Simulation summary

NiMoAlB₂ in C2/m | SOGGA (remark: doubtful: the cell and its end members may not have kept one structure) | energy of mixing ΔE_mix (reference states: Ni₂AlB₂ and Mo₂AlB₂, both in space group Cmmm): 165.0 meV atom⁻¹